Computed values

Q: What does r2SCANh give for AgPH2S (P41)?
A: The atomic volume is 18.2 Å³/atom.

Q: What does r2SCAN give for pyrite N2Pt?
A: The shear modulus is 205 GPa and the elastic modulus (E) is 506 GPa.

Q: What does r2SCAN give for Al2Sb2Te3Zn3 (C2, #5)?
A: The clamped-ion permittivity ε_∞ computed with the r2SCAN functional is 8.96.

Q: What does r2SCAN+rVV10, against HSE06's band edges give for the point defect H_i in PdS2 (C2/c, #15)?
A: The formation energy of interstitial H⁺ with the Fermi level at the valence band maximum is 0.50 eV.